With r2SCAN+U, we obtain for OsNiBaO₆ [P312] a magnetic moment of 0.0 μB/atom.
With r2SCAN+rVV10, we obtain for vanadium phosphorus triselenide [P312] a magnetic moment of 0.0 μB/atom.
Calculations on tellurium trioxide [Pnma] with r²SCAN yield a magnetic moment of 0.0 μB/atom.
With r2SCAN+rVV10, we obtain for Hg₂TeBr₃ [C2/m] a magnetic moment of 0.0 μB/atom.
Calculations on HgPt₂Po₃ [P-3m1] with r2SCAN+rVV10 yield a magnetic moment of 0.0 μB/atom.
Calculations on U₄Tl₃O₁₂ [P4/mmm] with r²SCAN yield a magnetic moment of 0.0 μB/atom.
Calculations on NiSc₂Si₂ [P4/mbm] with GGA-PBE yield a magnetic moment of 0.0 μB/atom.
With r2SCAN+rVV10, we obtain for FeMnLiO₄ [Imma] a magnetic moment of 0.3 μB/atom.
Calculations on FeMnTlS₃ [Ama2] with r²SCAN yield a magnetic moment of 0.0 μB/atom.
With HSE06+D3, we obtain for GaBiO₃ [R3c] a magnetic moment of 0.0 μB/atom.
With r2SCAN+U, we obtain for LiCrVO6 [P1] a magnetic moment of 0.0 μB/atom.
Calculations on tetragonal Ba122 with GGA-PBE yield a magnetic moment of 0.0 μB/atom.
With r²SCAN, we obtain for SnPdYK [F-43m] a magnetic moment of 0.0 μB/atom.
With r2SCAN+rVV10, we obtain for CsLiMn2Sb2 [I4mm] a magnetic moment of 0.0 μB/atom.
Calculations on Ru₃MoRb₂As₄ [C222] with r²SCAN yield a magnetic moment of 0.2 μB/atom.
Calculations on InPt₂Tm [Fm-3m] with GGA-PBE (remark: 4f moments left out) yield a magnetic moment of 0.0 μB/atom.